First-principles data

(110)-oriented W with a (2×1) superstructure of O in threefold hollows (one O per two surface W atoms), reaction [C6H6N]* + HfCl4 → Cl* + [C6H6N]HfCl3* at a full inhibitor layer of aniline (bound by aniline → C6H6N* + ½ H2; 3.5 per nm²), less one molecule per cell,, cell footprint 1.70 nm² by optB88-vdW//r²SCAN+rVV10 (remark: not checked against measurements; from a constrained structure, not a true saddle) => transition-state energy (relative to the separated reactants) -0.54 eV, activation barrier (from the adsorbed state) 0.34 eV